Simulation summary

| Compound | Case | Theory | Result |
|---|---|---|---|
| the transition state of the gas-phase protolysis Ru(CH2CHCH2)2(cod) + CH3OH → Ru(CH2CHCH2)(CH3O)(cod) + CH3CHCH2 | singlet path; cod: 1,5-cyclooctadiene | ωB97X-D3(BJ) | Ru-C distance (breaking bond) 2.45 Å; Ru-C Mayer bond order (breaking bond) 0.64; H-O distance (breaking bond) 1.29 Å; H-O Mayer bond order (breaking bond) 0.32; Ru-O distance (forming bond) 2.11 Å; Ru-O Mayer bond order (forming bond) 0.40 |
| gas-phase reaction Ru(C2H5)Cp(CO)2 + Si(O)(OSiH3)2 → Ru(OSi(OSiH3)2(CH2CH3))Cp(CO)2 | second reactant: a molecular model of a silanone, which is an Si=O; surface modeled: silica | ωB97X-D3(BJ) | Ru-C distance (broken bond, in the product) 4.82 Å; Ru-C Mayer bond order (broken bond, in the product) 0.00; Ru-O distance (new bond in the product) 2.05 Å; Ru-O Mayer bond order (new bond in the product) 0.63; Si-C distance (new bond in the product) 1.86 Å; Si-C Mayer bond order (new bond in the product) 1.14 |
| gas-phase reaction Ru(cyclo[CHCHCHCHN])(EtCp) + Si(OH)3(Si(OH)3) → Ru(cyclo[CHCHCHCHN])(Si(OH)3) + Si(OH)3(cyclo[C(CH2CH3)CHCHCHCH]) | second reactant: a molecular model of an oxygen vacancy, which is an Si-Si bond; surface modeled: silica | ωB97X-D3(BJ) | Ru-C distance (reacting bond in the first reactant) 2.16 Å; Ru-C Mayer bond order (reacting bond in the first reactant) 2.51; Hirshfeld charge on the Ru in the first reactant 0.31 e; Si-Si distance (reacting bond in the second reactant) 2.32 Å; Si-Si Mayer bond order (reacting bond in the second reactant) 0.88; Hirshfeld charge on the Si at the reaction site in the second reactant 0.42 e |
| reactant complex of the gas-phase reaction Ru(cyclo[CHCHCHCHN])(EtCp) + SiH(OSiH3)3 → RuH(cyclo[CHCHCHCHN]) + Si(OSiH3)3(cyclo[C(CH2CH3)CHCHCHCH]) | singlet; second reactant: a molecular model of a hydride; surface modeled: silica | ωB97X-D3(BJ) | Ru-C distance (bond that the reaction breaks) 2.15 Å; Ru-C Mayer bond order (bond that the reaction breaks) 2.56; Si-H distance (bond that the reaction breaks) 1.47 Å; Si-H Mayer bond order (bond that the reaction breaks) 0.96; Ru-H distance (bond that the reaction forms) 3.52 Å; Ru-H Mayer bond order (bond that the reaction forms) 0.00 |
| the transition state of the gas-phase ligand exchange Ru(CH2CHCH2)2(cod) + SiH2Cl2 → Ru(CH2CHCH2)(cod)Cl + SiH2ClCH2CHCH2 | singlet path; cod: 1,5-cyclooctadiene | ωB97X-D3(BJ) | Ru-C distance (breaking bond) 2.31 Å; Ru-C Mayer bond order (breaking bond) 0.71; Si-Cl distance (breaking bond) 2.15 Å; Si-Cl Mayer bond order (breaking bond) 0.85; Ru-Cl distance (forming bond) 2.53 Å; Ru-Cl Mayer bond order (forming bond) 0.44 |